Simulation summary

## CH3 adsorbed on α-cristobalite SiO2(101) with 4.9 single silanols per nm², coverage 0.61 per nm², intact
r2SCAN+rVV10 results
net Bader charge on the adsorbate: 0.03 e
vacuum level shift on adsorption: -0.15 eV
magnitude of the adsorbate's Hirshfeld spin moment: 0.91 μB

## CCHCH2CO on Ru(0001)
rev-vdW-DF2 results
net Bader charge on the adsorbate: -0.97 e
work function change on adsorption (one adsorbate per 1.02 nm²): -0.38 eV
highest harmonic wavenumber of the adsorbate: 3054 cm-1

## atomic H adsorbed on Si-terminated CoSi2(111) precovered with 13.5 Si per nm², 1.12 nm² cell
rev-vdW-DF2 results
net Bader charge on the adsorbate: -0.60 e
work function change on adsorption: -0.09 eV
highest harmonic wavenumber of the adsorbate: 2048 cm-1

## Zr(NEtMe)4 adsorbed on a free monolayer of MoS2, coverage 0.72 per nm², intact
r2SCAN+rVV10 results
net Bader charge on the adsorbate: 0.06 e
vacuum level shift on adsorption: -0.28 eV

## SiBrI on the Si-terminated (111) surface of C54-phase TiSi2
rev-vdW-DF2 results
remark: some starts fell apart, so it may be short-lived
net Bader charge on the adsorbate: -0.30 e
work function change on adsorption (one adsorbate per 1.36 nm²): 0.17 eV
highest harmonic wavenumber of the adsorbate: 393 cm-1

## CH3CH2C adsorbed on Ni/Si-terminated NiSi(010) (axes b < a < c)
rev-vdW-DF2 results
net Bader charge on the adsorbate: -1.45 e
work function change on adsorption (one adsorbate per 1.16 nm²): -0.27 eV
highest harmonic wavenumber of the adsorbate: 3008 cm-1

## SiHOH on Mo(110)
rev-vdW-DF2 results
net Bader charge on the adsorbate: -0.39 e
work function change on adsorption (one adsorbate per 1.12 nm²): -0.12 eV
highest harmonic wavenumber of the adsorbate: 3708 cm-1

## Al(N(CH3)2)(CH3) on the Al-terminated Al3Ti(110) surface
rev-vdW-DF2 results
net Bader charge on the adsorbate: -0.44 e
work function change on adsorption (one adsorbate per 1.4 nm²): -0.36 eV
highest harmonic wavenumber of the adsorbate: 2992 cm-1

## MeCHO adsorbed on bare monoclinic WO3(001), coverage 0.92 per nm², intact
r2SCAN+rVV10 results
net Bader charge on the adsorbate: 0.08 e
vacuum level shift on adsorption: -1.10 eV

## CO adsorbed on C-precovered (5.6 nm⁻²) Al-terminated RuAl(100), 1.07 nm² cell
rev-vdW-DF2 results
remark: the surface itself rearranges
net Bader charge on the adsorbate: -0.53 e
work function change on adsorption: 0.21 eV
highest harmonic wavenumber of the adsorbate: 1862 cm-1

## InCp adsorbed on hydroxylated wurtzite ZnO(10-10), with 3.0 terminal OH, 3.0 bridging OH and 3.0 H2O per nm², coverage 0.75 per nm², intact
r2SCAN+rVV10 results
net Bader charge on the adsorbate: 0.03 e
vacuum level shift on adsorption: -0.28 eV

## CF3C(O)CCO on Cu(111)
rev-vdW-DF2 results
net Bader charge on the adsorbate: -0.55 e
work function change on adsorption (one adsorbate per 0.9 nm²): 0.21 eV
highest harmonic wavenumber of the adsorbate: 2080 cm-1